Compound & Symmetry & System & Functional & Remark & Result \\
\hline
alpha-quartz SiO2 & P3221 & Al on Si's site next to interstitial H, in its lowest form at each charge & DFT-r2SCAN & not checked against measurements & algebraically smallest eigenvalue of P_ij, the elastic dipole tensor, in the 0 charge state (positive if the crystal expands) 1.0 eV; intermediate principal elastic dipole component, charge 0 (sign convention: positive = expansive) 2.1 eV; largest eigenvalue of the defect force-dipole tensor at charge 0 (positive when the defect expands the lattice) 4.4 eV \\
hydroxylated monoclinic HfO₂(1̄11) with 2.3×10¹⁴ cm⁻² terminal and 2.3×10¹⁴ cm⁻² bridging OH groups & - & reaction O-H* + Ru(EtCp)2 → O-Ru(EtCp)* + EtCpH (first ligand exchange), surface cell area 1.31 nm² & rev-vdW-DF2//r2SCAN+rVV10 & r2SCAN+rVV10 missed its lab check on barriers; the path ends above the lowest product, and the step's own rise may be far lower; the reference surface relaxed to a lower form & overall kinetic barrier for reaction and desorption (largest cumulative climb between any state and a later one) 2.72 eV \\